Calculations on W incorporated on the Bi sublattice (WBi) in Cu₃BiSe₄ (space group I-42m) (substitution level 1/4) with PET-OMAD-S (machine-learned potential) yield a substitution energy E_sub of 0.8 eV.

With r²SCAN, we obtain for Lu incorporated on the Sr sublattice (LuSr) in ordered Sr₀.₂₅Ca₀.₇₅O (space group Pm-3m) (substitution level 1/4) an a-axis length of 4.859 angstrom, an average nearest-neighbor distance at the 6-coordinate dopant site of 2.270 angstrom and a relative variation of the volume per atom of -2.539 %.

With PET-OMat-S (machine-learned potential), we obtain for Pt₂Ni₃Sn₄ (space group P3m1) an atomic volume of 18 A^3/atom.

Calculations on Sc₂Mn₃Ge(10-10) (space group P6₃/mmc) (12.7 Å thin film) with GGA-PBEsol yield a magnetic moment per atom of 0.2 μB/atom.

Calculations on the (010) surface of WSi2C3 (space group Imm2) (9.6 Å film) with HSE yield a theoretical band gap of 0.0 eV.

With r²SCAN, we obtain for a neutral Co antisite on the Ru site (Co_Ru) in VRuCoNi (space group Pmmm) (supercell size: 32 atoms) (remark: doubtful) a mean density of states in a window of roughly ±0.4 eV centred on EF of 0.631 states/eV per atom, a DOS spin polarization near EF of -40.32 %, a M_tot per cell of 11.71 μ_B and a maximum local spin moment of 1.656 μ_B.

With OFR2, we obtain for Ag₄Al₃(110) (space group C2/m) (8.3 Å thin film) a WF of 4.2 eV.

With r²SCAN+rVV10+SOC, we obtain for the (10-10) surface of BaY3Ru (space group P63/mmc) (20.2 Å film) a mean density of states in a window of roughly ±0.2 eV centred on EF of 1.115 states/eV per atom.

Calculations on Cs₂NiCl₅(100) (space group I4mm) (14.4 Å thin film) with r²SCAN yield an ionization energy of 6.7 eV.

Calculations on ordered Mg₀.₁₂₅Zn₀.₈₇₅S₀.₅Se₀.₅ (space group Cm) with HSE03 yield a theoretical largest spacing between adjacent energy levels near the Fermi level of 2.556 eV and a theoretical energy of the lowest unoccupied state relative to the highest occupied state of 2.556 eV.

With HSE12, we obtain for Sr substituting for Ta (site 1 of 2) in 6R-TaSe2 (space group R3m) (1 in 8) a mean density of states in a window of roughly ±0.4 eV centred on EF of 0.289 states/eV per atom.

With HSE, we obtain for the (110) surface of Pd4Cu (space group I4/mmm) (7.7 Å film) a theoretical band gap of 0.0 eV.

Calculations on Se incorporated on the Te sublattice (SeTe) (3-fold site) in Sn₂Te₃ (space group R-3m) (substitution level 1/21) with r²SCAN+rVV10 yield a mean density of states in a window of roughly ±0.4 eV centred on EF of 0.438 states/eV per atom.

Calculations on Sc₆Sn₂N (space group Fm-3m) with BEEF-vdW yield a mean density of states in a window of roughly ±0.4 eV centred on EF of 1.111 states/eV per atom.

Calculations on Sr6SiGeO2 (space group Pmn21) with MACE-MPA-0 (machine-learned potential) yield a bulk modulus B0 of 49 GPa.

With GGA-PBEsol, we obtain for Ni₃Fe (space group P6₃/mmc) an E_form of -0.1 eV per atom.

With r²SCAN, we obtain for Hg incorporated on the Ga sublattice (HgGa) in Sc₅Pt₄Ga (space group P4/mmm) (substitution level 1/4) a mean density of states in a window of roughly ±0.4 eV centred on EF of 0.562 states/eV per atom.

With GGA-PBEsol, we obtain for AuGaSe2 (space group I-42m) an atomic volume of 26 A^3/atom.

With r²SCAN+rVV10, we obtain for Co incorporated on the Rh sublattice (CoRh) (site 2 of 2) in Ru₃Rh (space group P-6m2) (with 16.7% cobalt) (remark: doubtful) a M_tot per cell of 1.753 μ_B.

With LAK, we obtain for the (001) surface of NaGaAs (space group C2/m) (7.1 Å film) an electron affinity of 2.3 eV.

Calculations on W incorporated on the Ti sublattice (WTi) (next to 4 Co, 1 Ir and 9 Ti) in Ti₄IrCo (space group P4/mmm) (substitution level 1/16) with HSE yield a mean density of states in a window of roughly ±0.4 eV centred on EF of 0.432 states/eV per atom, a DOS spin polarization near EF of 3.35 %, a M_tot per cell of 3.228 μ_B and a maximum local spin moment of 1.719 μ_B.

With PET-OMat-S (machine-learned potential), we obtain for Pt₂Au(0001) (space group P-3m1) (20.9 Å thin film) a surface energy σ of 1.3 J m⁻².

With GGA-PBEsol, we obtain for ordered Na₀.₅Li₀.₅BC (space group Pmm2) an arithmetic mean of the Voigt and Reuss shear moduli of 107.3 GPa, a polycrystalline Young's modulus (Hill) of 258.6 GPa, a mixing enthalpy with respect to P-6m2 NaBC and P-6m2 LiBC of 37.36 meV per atom, a Poisson's ratio from the Hill-averaged bulk and shear moduli of 0.206, an aggregate compressional wave velocity VP of 10.95 km/s and a polycrystalline shear wave velocity of 6.664 km/s.

Calculations on a neutral Pd antisite on the Ni site (PdNi) in Pd₃NiGe₄ (space group Pm) (supercell size: 32 atoms) with HSEsol yield a mean density of states in a window of roughly ±0.4 eV centred on EF of 0.232 states/eV per atom.

With r²SCAN+SOC, we obtain for Ba₆Mg₂In(110) (space group Fmmm) (11.2 Å thin film) (remark: doubtful: it includes the strain energy of another functional's geometry) a surface energy σ of 0.4 J m⁻².

With HISS+SOC, we obtain for BaTlAs(11-20) (space group P3m1) (6.9 Å thin film) a theoretical band gap of 1.0 eV.

Calculations on the (100) surface of BaY2NiO5 (space group Immm) (3.7 Å film) with GGA-PBEsol (remark: not the ground state) yield a maximum local spin moment of 1.457 μ_B.

With PET-OMat-S (machine-learned potential), we obtain for VNi (space group P4/nmm) an arithmetic mean of the Voigt and Reuss shear moduli of 66.22 GPa, a polycrystalline Young's modulus (Hill) of 178.8 GPa, a single-crystal elastic constant C11 of 245.6 GPa, a single-crystal elastic constant C12 of 207.1 GPa, a single-crystal elastic constant C13 of 145.8 GPa and a single-crystal elastic constant C33 of 297.8 GPa.

Calculations on HfZrMoSi₂ (space group Cmmm) with LDA yield an E_form of -0.8 eV per atom.

With rVV10, we obtain for an Al dopant on a Bi site in rhombohedral bismuth selenide (1-in-14 replacement) a theoretical largest spacing between adjacent energy levels near the Fermi level of 0.432 eV and a theoretical energy of the lowest unoccupied state relative to the highest occupied state of 0.432 eV. In experiments on undoped Bi2Se3 (tetradymite, R-3m), the band gap is 0.27 eV (298 K).

Calculations on Ba₆Sr₈Ca(0001) (space group R-3) (8.5 Å thin film) with sX-LDA yield a theoretical band gap of 0.0 eV.

Calculations on Al substituting for Ti (site 1 of 2) in HfTi4Se8Te2 (space group P-3m1) (1 in 12) with HSE06+D3(BJ) yield a mean density of states in a window of roughly ±0.4 eV centred on EF of 0.196 states/eV per atom.